First-principles data

Y2MnFeO6 in P-6m2
functional: GGA-PBEsol
remark: not the ground state
lattice parameter a: 3.560 angstrom
c lattice constant: 11.16 angstrom
mass per unit volume: 5.215 g cm⁻³
avg. NN distance rNN: 1.971 angstrom

Li2VSe2 in Fmm2, biaxially strained by +1% in the (001) plane
functional: GGA-PBEsol
electronic DOS in a window of about ±0.2 eV centered on the Fermi energy: 0.533 states/eV per atom
spin polarisation in the vicinity of the Fermi level: 91.62 %
largest local magnetic moment (spin contribution): 2.410 μ_B
energy difference ΔE with respect to the unstrained lattice: 0.742 meV/atom
half-trace of the in-plane stress tensor (compression negative): 0.673 GPa